DFT results

[r²SCAN] Ga2O3 (amorphous), O atom (bonded to 3 Ga; 2.80 Å from the defect) at an O vacancy holding one H (charge -1; as H on metal; the missing O was bonded to 3 Ga; nearest metals Ga at 1.4 Å, Ga at 1.5 Å, Ga at 2.6 Å, Ga at 2.8 Å and Ga at 3.4 Å) (remark: such values missed their lab check; a learned potential made the glass; the structure isn't a minimum in HSE06; metals trap two of the electrons): electric quadrupole coupling constant C_Q of the O-17 nucleus = 6.75 MHz, ηQ = 0.12
[r²SCAN] amorphous In-Ga mixed oxide with a molar In-to-Ga ratio of 1:2, O atom (bonded to 1 In and 2 Ga; 2.91 Å from the defect) at an O vacancy (charge +2; the missing O was bonded to 3 Ga; nearest metals Ga at 1.9 Å, Ga at 2.2 Å, Ga at 2.6 Å, In at 2.8 Å and Ga at 3.1 Å) (remark: such values missed their lab check; a learned potential made the glass; includes a lasting rearrangement of the glass; the sign means little, as η is near 1): electric quadrupole coupling constant C_Q of the O-17 nucleus = -4.00 MHz, ηQ = 0.90
[r2SCAN with semicore states] amorphous mixed oxide of indium, gallium and zinc in the atomic proportions 3:1:1, O atom (bonded to 3 In at 2.09 to 2.19 Å), defect-free, melt-quenched sample 6 (remark: such values missed their lab check; a learned potential made the glass): electric quadrupole coupling constant C_Q of the O-17 nucleus = 4.20 MHz
[r²SCAN] amorphous Ga-Zn mixed oxide with a molar Ga-to-Zn ratio of 5:1, O atom (neighbours Ga at 1.83 Å (which has 4 O), Ga at 1.89 Å (5 O), Ga at 1.93 Å (3 O); 3.0 Å from the defect) at an O vacancy (charge 0; the missing O was bonded to 3 Ga; nearest metals Ga at 1.5 Å, Ga at 1.6 Å, Ga at 2.3 Å, Ga at 3.4 Å and Ga at 3.4 Å) (remark: such values missed their lab check; a learned potential made the glass): electric quadrupole coupling constant C_Q of the O-17 nucleus = 4.73 MHz, ηQ = 0.23
[r²SCAN] amorphous InGaZnO4 quenched at 270 K/ps, O atom (bonded to 1 In, 1 Ga and 1 Zn; to 1 In, 1 Ga and 2 Zn without the defect; 3.47 Å from the defect) at an O vacancy with one H 4.0 Å away (charge +1; as H on metal; the missing O was bonded to 1 In and 2 Zn; the metals nearest to the vacant site are Zn at 1.8 Å, In at 2.2 Å, Zn at 2.3 Å, In at 2.8 Å and Ga at 3.1 Å) (remark: such values missed their lab check; a learned potential made the glass; includes a lasting rearrangement of the glass): electric quadrupole coupling constant C_Q of the O-17 nucleus = 3.93 MHz, ηQ = 0.66
[r²SCAN] amorphous In-Ga-Zn oxide (In:Ga:Zn = 5:1:6), O atom (bonded to 2 In and 2 Zn; 3.58 Å from the defect) at interstitial H (charge -1; as a hydroxyl; nearest metals Zn at 2.5 Å, Zn at 2.6 Å, Ga at 2.7 Å, In at 2.7 Å and In at 2.8 Å) (remark: such values missed their lab check; a learned potential made the glass; it may ionize in a larger cell; metals trap two of the electrons, and in HSE06 such forms are almost never as stable as charge +1; includes a lasting rearrangement of the glass): electric quadrupole coupling constant C_Q of the O-17 nucleus = 2.14 MHz, ηQ = 0.26
[HSE06 on r2SCAN geometries] amorphous In-Zn mixed oxide with a molar In-to-Zn ratio of 5:1, O atom (bonded to 3 In; to 4 In without the defect; 1.87 Å from the defect) at interstitial H (charge +1; as a hydroxyl; nearest metals In at 2.6 Å, In at 2.7 Å, In at 2.7 Å, In at 2.8 Å and In at 2.8 Å) (remark: such values missed their lab check; a learned potential made the glass): electric quadrupole coupling constant C_Q of the O-17 nucleus = 4.36 MHz
[r²SCAN] amorphous Ga-Zn mixed oxide with a molar Ga-to-Zn ratio of 2:1, O atom (bonded to 3 Ga; 3.52 Å from the defect) at an O vacancy holding one H (charge +1; as H on metal; the missing O was bonded to 3 Ga; nearest metals Ga at 1.7 Å, Ga at 2.1 Å, Ga at 3.0 Å, Ga at 3.0 Å and Zn at 3.1 Å) (remark: such values missed their lab check; a learned potential made the glass): electric quadrupole coupling constant C_Q of the O-17 nucleus = 5.32 MHz, ηQ = 0.11
[LAK on r2SCAN geometries] amorphous mixed oxide of indium, gallium and zinc in the atomic proportions 1:4:1, O atom (bonded to 1 In and 2 Ga at 1.87 to 2.18 Å), defect-free, melt-quenched sample 5 (remark: such values missed their lab check; a learned potential made the glass): electric quadrupole coupling constant C_Q of the O-17 nucleus = 5.25 MHz
[LAK on r2SCAN geometries] amorphous mixed oxide of indium, gallium and zinc in the atomic proportions 1:1:4, O atom (bonded to 1 In and 3 Zn at 1.97 to 2.26 Å), defect-free, melt-quenched sample 5 (remark: such values missed their lab check; a learned potential made the glass): electric quadrupole coupling constant C_Q of the O-17 nucleus = 2.49 MHz
[r²SCAN] amorphous Ga-Zn mixed oxide with a molar Ga-to-Zn ratio of 1:1, O atom (bonded to 2 Ga and 1 Zn; 3.04 Å from the defect) at an O vacancy holding one H (charge -1; as H on metal; the missing O was bonded to 2 Ga and 1 Zn; nearest metals Ga at 1.2 Å, Ga at 1.8 Å, Zn at 2.1 Å, Ga at 3.4 Å and Ga at 3.7 Å) (remark: such values missed their lab check; a learned potential made the glass; metals trap two of the electrons): electric quadrupole coupling constant C_Q of the O-17 nucleus = 6.41 MHz, ηQ = 0.31
[HSE06 on r2SCAN geometries] amorphous mixed oxide of indium, gallium and zinc in the atomic proportions 4:2:3, O atom (bonded to 2 In and 2 Zn; 2.49 Å from the defect) at an O vacancy with one H 3.5 Å away (charge -1; as H on metal; the missing O was bonded to 3 In and 1 Zn; the metals nearest to the vacant site are In at 1.9 Å, In at 2.2 Å, In at 2.2 Å, In at 2.4 Å and Zn at 2.9 Å) (remark: such values missed their lab check; a learned potential made the glass; it may ionize in a larger cell; metals trap two of the electrons, and in HSE06 such forms are almost never as stable as charge +1; the sign means little, as η is near 1): electric quadrupole coupling constant C_Q of the O-17 nucleus = 3.06 MHz
[LAK on r2SCAN geometries] amorphous mixed oxide of indium, gallium and zinc in the atomic proportions 3:2:1, O atom (bonded to 3 In and 1 Zn at 1.92 to 2.44 Å), defect-free, melt-quenched sample 4 (remark: such values missed their lab check; a learned potential made the glass): electric quadrupole coupling constant C_Q of the O-17 nucleus = -2.47 MHz
[LAK on r2SCAN geometries] amorphous mixed oxide of indium, gallium and zinc in the atomic proportions 2:3:1, O atom (bonded to 2 In and 2 Ga at 1.84 to 2.29 Å), defect-free, melt-quenched sample 6 (remark: such values missed their lab check; a learned potential made the glass): electric quadrupole coupling constant C_Q of the O-17 nucleus = 3.71 MHz
[r²SCAN] amorphous In-Zn mixed oxide with a molar In-to-Zn ratio of 1:2, O atom (bonded to 1 In and 3 Zn; 3.26 Å from the defect) at interstitial H (charge -1; as H on metal; nearest metals Zn at 1.6 Å, In at 1.8 Å, Zn at 2.4 Å, Zn at 2.9 Å and Zn at 3.1 Å) (remark: such values missed their lab check; a learned potential made the glass; usually not the lowest form at this charge): electric quadrupole coupling constant C_Q of the O-17 nucleus = -2.86 MHz, ηQ = 0.77
[r²SCAN] amorphous mixed oxide of indium, gallium and zinc in the atomic proportions 2:1:3, O atom (bonded to 1 In, 1 Ga and 3 Zn; 3.12 Å from the defect) at interstitial H (charge +1; as a hydroxyl; nearest metals Zn at 2.5 Å, Zn at 2.5 Å, Zn at 2.6 Å, In at 2.7 Å and In at 3.2 Å) (remark: such values missed their lab check; a learned potential made the glass; includes a lasting rearrangement of the glass): electric quadrupole coupling constant C_Q of the O-17 nucleus = 0.59 MHz, ηQ = 0.73
[r²SCAN] amorphous mixed oxide of indium, gallium and zinc in the atomic proportions 1:3:6, O atom (bonded to 1 Ga and 2 Zn; 3.48 Å from the defect) at an O vacancy (charge 0; the missing O was bonded to 2 Ga and 2 Zn; nearest metals Ga at 1.5 Å, Zn at 1.6 Å, Zn at 2.3 Å, Ga at 2.7 Å and Ga at 3.5 Å) (remark: such values missed their lab check; a learned potential made the glass; the sign means little, as η is near 1): electric quadrupole coupling constant C_Q of the O-17 nucleus = 4.42 MHz, ηQ = 0.93
[r²SCAN] amorphous In-Ga mixed oxide with a molar In-to-Ga ratio of 2:1, O atom (bonded to 3 In; 3.76 Å from the defect) at an O vacancy (charge +2; the missing O was bonded to 2 In and 1 Ga; nearest metals Ga at 2.0 Å, In at 2.3 Å, In at 2.6 Å, Ga at 2.9 Å and Ga at 3.7 Å) (remark: such values missed their lab check; a learned potential made the glass): electric quadrupole coupling constant C_Q of the O-17 nucleus = 6.22 MHz, ηQ = 0.31
[LAK on r2SCAN geometries] amorphous In-Ga mixed oxide with a molar In-to-Ga ratio of 3:1, O atom (bonded to 3 In; to 4 In without the defect; 2.14 Å from the defect) at interstitial H (charge -1; as a hydroxyl; nearest metals In at 2.5 Å, In at 2.5 Å, In at 2.8 Å, In at 3.0 Å and In at 3.3 Å) (remark: such values missed their lab check; a learned potential made the glass; it may ionize in a larger cell; metals trap two of the electrons, and in HSE06 such forms are almost never as stable as charge +1; includes a lasting rearrangement of the glass): electric quadrupole coupling constant C_Q of the O-17 nucleus = 3.60 MHz
[r2SCAN with semicore states] amorphous In-Ga mixed oxide with a molar In-to-Ga ratio of 1:5, O atom (bonded to 2 Ga at 1.79 to 1.82 Å), defect-free, melt-quenched sample 5 (remark: such values missed their lab check; a learned potential made the glass; the sign means little, as η is near 1): electric quadrupole coupling constant C_Q of the O-17 nucleus = 4.79 MHz
[HSE06 on r2SCAN geometries] amorphous Ga-Zn mixed oxide with a molar Ga-to-Zn ratio of 1:2, O atom (bonded to 1 Ga and 2 Zn; 2.02 Å from the defect) at interstitial H (charge -1; as a hydroxyl; nearest metals Zn at 2.4 Å, Zn at 2.5 Å, Ga at 2.6 Å, Zn at 2.7 Å and Ga at 3.2 Å) (remark: such values missed their lab check; a learned potential made the glass; the structure isn't a minimum in HSE06; metals trap two of the electrons, and in HSE06 such forms are almost never as stable as charge +1; includes a lasting rearrangement of the glass): electric quadrupole coupling constant C_Q of the O-17 nucleus = -4.35 MHz
[LAK on r2SCAN geometries] amorphous mixed oxide of indium, gallium and zinc in the atomic proportions 10:1:1, O atom (bonded to 4 In at 2.18 to 2.31 Å), defect-free, melt-quenched sample 5 (remark: such values missed their lab check; a learned potential made the glass): electric quadrupole coupling constant C_Q of the O-17 nucleus = 2.94 MHz
[r²SCAN] amorphous mixed oxide of indium, gallium and zinc in the atomic proportions 4:1:1, O atom (bonded to 2 In and 1 Ga; 2.68 Å from the defect) at an O vacancy with one H 4.2 Å away (charge -1; as H on metal; the missing O was bonded to 1 In and 2 Ga; the metals nearest to the vacant site are Zn at 1.7 Å, In at 1.8 Å, In at 2.3 Å, In at 2.4 Å and Ga at 3.5 Å) (remark: such values missed their lab check; a learned potential made the glass; metals trap two of the electrons, and in HSE06 such forms are almost never as stable as charge +1): electric quadrupole coupling constant C_Q of the O-17 nucleus = 5.36 MHz, ηQ = 0.65
[LAK on r2SCAN geometries] amorphous In-Zn mixed oxide with a molar In-to-Zn ratio of 1:3, O atom (bonded to 1 In and 3 Zn at 1.98 to 2.28 Å), defect-free, melt-quenched sample 6 (remark: such values missed their lab check; a learned potential made the glass): electric quadrupole coupling constant C_Q of the O-17 nucleus = 2.14 MHz